Within RPA, on RPBE's structures, the (111) surface of fluorite-type PtGa2 (space group Fm-3m) is found to have an adsorption energy of CO in the random phase approximation of -0.29 eV.
The (111) facet of Ni2SiZn3 (space group Fd-3m) was studied in RPA, on RPBE's structures, where its adsorption energy of CO in the random phase approximation equals -0.72 eV.
Within RPA, on RPBE's structures, the (0001) facet of NSc2 (space group R-3m) is found to have an adsorption energy of CO in the random phase approximation of -2.37 eV.
Within RPA, on RPBE's structures, the (110) facet of GaGe3Ni2 (space group C2221) is found to have an adsorption energy of CO in the random phase approximation of -1.08 eV.
The (001) surface of CaNi2Si2 (space group I4/mmm) was studied in RPA, on RPBE's structures, where its adsorption energy of CO in the random phase approximation equals -1.07 eV.
The (112) facet of GePd5Sb (space group P4/mmm) was studied in RPA, on RPBE's structures, where its adsorption energy of CO in the random phase approximation equals -1.09 eV.
Within RPA, on RPBE's structures, the (001) surface of YPt2Al2 (space group P4/nmm) (sites: 2) is found to have an adsorption energy of CO in the random phase approximation of -1.21 eV.
Within RPA, on RPBE's structures, the (100) facet of FeSi-type GaPt is found to have an adsorption energy of CO in the random phase approximation of -0.94 eV.
Within RPA, on RPBE's structures, the (110) facet of Al2Ni6Tb3 (space group Im-3m) is found to have an adsorption energy of CO in the random phase approximation of -1.61 eV.
The (001) facet of N4O2Zr9 (space group C2/m) (sites: 2) was studied in RPA, on RPBE's structures, where its adsorption energy of CO in the random phase approximation equals -1.36 eV.
The (110) facet of Ge2NiRh (space group Pmc21) was studied in RPA, on RPBE's structures, where its adsorption energy of CO in the random phase approximation equals -0.92 eV.
Within RPA, on RPBE's structures, the (0001) facet of CuRhSr2 (space group R3m) is found to have an adsorption energy of CO in the random phase approximation of -0.30 eV.
The (0001) surface of NdAg2Zn3 (space group P6/mmm) (sites: 2) was studied in RPA, on RPBE's structures, where its adsorption energy of CO in the random phase approximation equals -0.48 eV.
Within RPA, on RPBE's structures, the (001) facet of Ag2CdSnTe4 (space group I-42m) (sites: 1) is found to have an adsorption energy of CO in the random phase approximation of 0.18 eV.
The (0001) facet of La2Rh7 (space group R-3m) was studied in RPA, on RPBE's structures, where its adsorption energy of CO in the random phase approximation equals -1.92 eV.
The (110) facet of chalcopyrite MgP2Sn (sites: 1) was studied in the study of adsorption in the RPA (on RPBE's orbitals and r2SCAN+rVV10's structures), where its adsorption energy of CO in the random phase approximation equals -0.17 eV.
Within RPA, on RPBE's structures, the (011) surface of Zr2RhCu (space group P21/m) is found to have an adsorption energy of CO in the random phase approximation of -1.85 eV.
Within RPA, on RPBE's structures, the (0001) facet of InNZr2 MAX phase (sites: 2) is found to have an adsorption energy of CO in the random phase approximation of -2.34 eV.
Within RPA, on RPBE's structures, the (100) facet of N7OTi8 (space group Fm-3m) is found to have an adsorption energy of CO in the random phase approximation of -0.60 eV.
The (001) surface of Ti4BN2 (space group Cmcm) was studied in RPA, on RPBE's structures, where its adsorption energy of CO in the random phase approximation equals -2.62 eV.
Within RPA, on RPBE's structures, the (001) facet of Ni2TbTh (space group Amm2) is found to have an adsorption energy of CO in the random phase approximation of -1.86 eV.
Within RPA, on RPBE's structures, the (0001) facet of Ru3W (space group P63/mmc) is found to have an adsorption energy of CO in the random phase approximation of -1.54 eV.
The (110) facet of HfPd2 (space group I4/mmm) was studied in RPA, on RPBE's structures, where its adsorption energy of CO in the random phase approximation equals -0.79 eV.
The (110) facet of AgCsO (space group I4/mmm) (sites: 1) was studied in RPA, on RPBE's structures (remark: relaxed again to a volume 11% larger than its try's), where its adsorption energy of CO in the random phase approximation equals -1.13 eV.